{"formula": "cyclo[CH(SiH2)CHCHCHCH]* dissociation to (Cp)* and SiH2* over Si-terminated C49 TiSi2(021) (indexed with a < c < b)", "xc": "optB88-vdW//rev-vdW-DF2", "remark": "not checked against measurements", "reaction energy with each species adsorbed separately [eV]": -0.03}
{"formula": "the reaction SiC(CH3)(NCH3)2* → Me-amd* + Si* on Ru(10-11)", "case": "Me-amd: N,N'-dimethylacetamidinate", "xc": "optB88-vdW//rev-vdW-DF2", "remark": "not checked against measurements", "reaction energy with each species adsorbed separately [eV]": -1.48}
{"formula": "cyclo[CCHCHCHCH]* → cyclo[CCCHCHCH]* + H* on Mo(111)", "xc": "RPBE//rev-vdW-DF2", "remark": "not checked against measurements", "reaction energy with each species adsorbed separately [eV]": -0.52}
{"formula": "elementary step cyclo-C6* → open-chain C6* over Si-terminated CoSi2(111)", "case": "chain-C6: a chain of bare carbon atoms, ring-C6: a ring of bare carbon atoms", "xc": "RPBE//rev-vdW-DF2", "remark": "not checked against measurements; the surface itself rearranges", "reaction energy with each species adsorbed separately [eV]": -1.55}
{"formula": "amorphous HfO2 with 6.7×10¹⁴ OH/cm²", "case": "reaction O-H* + Hf(NMe2)4 → O-Hf(NMe2)3* + HNMe2 (Hf(NMe2)4 = tetrakis(dimethylamido)hafnium) at a full inhibitor layer of butanethiol (bound by BuSH + OH* → C4H9S* + H2O; 3.3 per nm²), less one molecule per cell,, 1.19 nm² cell", "xc": "ωB97M-V//r2SCAN+rVV10", "remark": "not checked against measurements; one patch of a glass that a learned potential made", "final-state energy with products adsorbed, relative to reactants at infinite separation [eV]": -2.26}
{"formula": "surface reaction CHF2_ads → CF2_ads + H_ads on single-crystal Ir(211)", "xc": "RPBE//rev-vdW-DF2", "remark": "not checked against measurements", "reaction energy with each species adsorbed separately [eV]": -0.71}
{"formula": "fluorinated α-Al2O3(0001), with 15.3 F per nm²", "case": "ligand transfer F* + TiCl4 → Cl* + TiFCl3, which hands Cl to a top Al atom (originally bonded to 3 O and 3 F), 1.37 nm² cell", "xc": "ωB97M-V//r2SCAN+rVV10", "remark": "not checked against measurements; a surface atom is also pulled from its site", "reaction energy from the separated reactants to the adsorbed products, before desorption [eV]": 1.32}
{"formula": "elementary step Ta(HBr)NBr(ad) → TaNBr(ad) + HBr(ad) on ε-TaN(10-11) terminated by N atoms", "xc": "rev-vdW-DF2", "remark": "this method puts whole depositions too far uphill", "reaction energy with each species adsorbed separately [eV]": -0.37}
{"formula": "CH3CH(CH2)CH3* dissociation to CH3C(CH2)CH3* + H* on the Al3Sc(111) surface exposing both Al and Sc", "xc": "optB88-vdW//rev-vdW-DF2", "remark": "not checked against measurements", "reaction energy with each species adsorbed separately [eV]": 0.13}
{"formula": "wz-CoO(0001) with 5.7 bridging OH nm⁻², as a model of the native oxide on cobalt", "case": "reaction C6H6N* + H* → aniline at a full inhibitor layer of aniline (bound by aniline + OH* → C6H6N* + H2O; 3.6 per nm²), 1.40 nm² cell", "xc": "r2SCAN+rVV10", "remark": "this method missed its lab check on layers' densities and losses; other bonds change too", "energy change of reaction, with the gaseous product released from the surface [eV]": 1.97, "E_des of the gaseous product [eV]": 1.38}
{"formula": "a-SiCN:H (39 at.% H, Si36N22C28H54)", "case": "reaction Si-C + HF → Si-F + H-C of one molecule with one Si-C bond, at one 1.85 Å bond picked as typical, with the attacked Si bonded to 1 H, 1 N and 2 C, and the leaving C to 1 H and 3 Si at angles of 106°, 110° and 116° to the bond", "xc": "PBE0-D3(BJ) on r2SCAN+rVV10 geometries", "remark": "the same calculation in r2SCAN+rVV10 missed its lab check on reaction energies; the glass is a bond-switching model", "overall reaction energy from the free gas molecule and guest-free glass to the product (negative if downhill) [eV]": 0.27}
{"formula": "the reaction P2* → 2 P* on Si-terminated PtSi(011) (axes b < a < c)", "xc": "optB88-vdW//rev-vdW-DF2", "remark": "not checked against measurements", "reaction energy with each species adsorbed separately [eV]": 0.58}
{"formula": "surface reaction CH2C(O)CHCHCHC(ads) + O(ads) → CH2C(O)CCHCHC(ads) + OH(ads) on Rh(211)", "xc": "RPBE//rev-vdW-DF2", "remark": "not checked against measurements", "reaction energy with each species adsorbed separately [eV]": -0.17}
{"formula": "the reaction SiCl3I* → SiCl3* + I* on Si-terminated tetragonal WSi2(112)", "xc": "RPBE//rev-vdW-DF2", "remark": "not checked against measurements", "reaction energy with each species adsorbed separately [eV]": -1.60}
{"formula": "surface reaction CH2C(O)CH2O(ads) + O(ads) → CH2C(O)CHO(ads) + OH(ads) on Cu(111)", "xc": "optB88-vdW//rev-vdW-DF2", "remark": "not checked against measurements", "reaction energy with each species adsorbed separately [eV]": -0.19}
{"formula": "hydroxylated monoclinic ZrO2(001), with 7.5 bridging OH per nm²", "case": "reaction O-H* + HfCp(NMe2)3 → O-Hf(C5H5)(NMe2)2* + HNMe2 (first ligand exchange), 1.07 nm² cell", "xc": "HSE06-D3(BJ)//r2SCAN+rVV10", "remark": "not checked against measurements", "net energy change from isolated reactants to isolated products [eV]": -2.01, "E(separated products) − E(separated reactants) at the best site found [eV]": -2.45, "reaction energy from isolated reactants to adsorbed products (before desorption) [eV]": -1.78}